{"compound": "In3Al2PSb4", "space_group": "No. 8", "method": "PBEsol", "V/N [Å³ per atom]": 30.1}
{"compound": "FrCdCl3", "space_group": "No. 221", "method": "r2SCAN", "lattice parameter along the a axis [angstrom]": 5.285}